First-principles data

monoclinic HfO2 (P21/c), C on O's site next to Sc on Hf's site, charge 0, at a 3-fold site of O, C1 symmetry, atom: the defect's C, with 1 O, 2 Hf and 1 Sc as neighbours by r²SCAN => single-atom spring constant k_max along the stiffest direction with all other atoms clamped 33.4 eV/Å², middle eigenvalue of the on-site force-constant matrix with all other atoms held fixed 9.30 eV/Å², on-site force constant along the softest direction (all other atoms fixed) 8.15 eV/Å²
quartz (O2Si) (P3221), Mg–Mg complex (MgSi–MgSi), q = -1, S = 1/2, approximately C1 symmetry by HSE06 => N↑ − N↓ summed over all Mg atoms 0.00 electrons, N↑ − N↓ summed over all O atoms 1.00 electrons, N↑ − N↓ summed over all Si atoms 0.01 electrons